When Ba2CaScTi2O9 (P-3m1) is calculated with PBEsol, the ΔE<sub>f</sub> is -3.11 eV/atom.

We ran HSE06 on tetragonal NaNiTl<sub>2</sub>F<sub>6</sub> (I4/mmm, #139) (remark: doubtful: it includes the strain energy of another functional's geometry) and found that its ΔE<sub>f</sub> is -2.13 eV/atom.

When hexagonal NbNi<sub>6</sub>Ge<sub>6</sub> (P6/mmm, #191) is calculated with MACE-MPA-0 (machine-learned potential), the ΔE<sub>f</sub> is -0.29 eV/atom.

We ran HSE06 on Co6NiTi2Si2 (P3m1) (remark: doubtful: it includes the strain energy of another functional's geometry) and found that its ΔE<sub>f</sub> is 0.03 eV/atom.

When hexagonal Hf<sub>5</sub>AlC<sub>2</sub> (P-6m2, #187) is calculated with HSE06 (remark: doubtful: it includes the strain energy of another functional's geometry), the ΔE<sub>f</sub> is -0.70 eV/atom.

When orthorhombic TiCoGeSi (Pmn2<sub>1</sub>, #31) is calculated with optPBE-vdW, the ΔE<sub>f</sub> is -0.34 eV/atom.

When orthorhombic Hf<sub>2</sub>FeSi (Amm2, #38) is calculated with HSE06 (remark: doubtful: the cells may be in different spin or electronic states, so their differences needn't come from the stated change), the ΔE<sub>f</sub> is -0.26 eV/atom.

When tetragonal CoIn<sub>2</sub>Ni<sub>2</sub> (I4mm, #107) is calculated with HSE06 (remark: doubtful: it includes the strain energy of another functional's geometry), the ΔE<sub>f</sub> is -0.09 eV/atom.

When tetragonal GeSiC (I4<sub>1</sub>md, #109) is calculated with HSE06, the ΔE<sub>f</sub> is 0.43 eV/atom.

When RhAl3 (P63/mmc) is calculated with SCAN (remark: doubtful: it includes the strain energy of another functional's geometry), the ΔE<sub>f</sub> is -0.78 eV/atom.

When monoclinic PbHg<sub>2</sub>S<sub>2</sub>Se (C2, #5) is calculated with r2SCAN+rVV10, the ΔE<sub>f</sub> is -0.38 eV/atom.

We ran mBEEF on cubic NbV<sub>3</sub>Rh<sub>12</sub> (Im-3m, #229) (remark: doubtful: it includes the strain energy of another functional's geometry) and found that its ΔE<sub>f</sub> is -0.50 eV/atom.

When tetragonal Ru<sub>4</sub>IrCoSi<sub>2</sub> (P-4m2, #115) is calculated with PBEsol, the ΔE<sub>f</sub> is -0.06 eV/atom.

We ran rMS-RPBEl on Ag8Al3Ga3 (Pm) (Pm order with 67% unlike pairs) (remark: doubtful: it includes the strain energy of another functional's geometry) and found that its ΔE<sub>f</sub> is -0.06 eV/atom.

When SnBiTe3 (P-31m) is calculated with rev-vdW-DF2, the ΔE<sub>f</sub> is -0.15 eV/atom.

When cubic MgLa<sub>3</sub>Ru (Pm-3m, #221) is calculated with PBEsol, the ΔE<sub>f</sub> is -0.11 eV/atom.

When rhombohedral Mo<sub>6</sub>Co<sub>7</sub> (R-3m, #166) is calculated with HSE06, the ΔE<sub>f</sub> is 0.13 eV/atom.

We ran BEEF-vdW on tetragonal Zn<sub>2</sub>Cd<sub>2</sub>S<sub>3</sub>Se (P4/mmm, #123) (remark: doubtful: it includes the strain energy of another functional's geometry) and found that its ΔE<sub>f</sub> is -0.47 eV/atom.

When La3CdO (Pm-3m) is calculated with PBEsol, the ΔE<sub>f</sub> is -1.35 eV/atom.

We ran HSE06 on rhombohedral IrAgNi<sub>2</sub>Al<sub>4</sub> (R-3m, #166) and found that its ΔE<sub>f</sub> is -0.60 eV/atom.

We ran MS0 on trigonal SnW<sub>2</sub>S<sub>8</sub> (P-3m1, #164) (remark: doubtful: it includes the strain energy of another functional's geometry) and found that its ΔE<sub>f</sub> is -0.02 eV/atom.

When tetragonal CaPbTe<sub>2</sub> (P4/mmm, #123) is calculated with r2SCAN, the ΔE<sub>f</sub> is -1.21 eV/atom.

When monoclinic Nb<sub>2</sub>Fe<sub>3</sub>Ni<sub>4</sub> (C2/m, #12) is calculated with PBEsol, the ΔE<sub>f</sub> is -0.12 eV/atom.

When ScBiS3 (R3c) is calculated with PBEsol, the ΔE<sub>f</sub> is -1.14 eV/atom.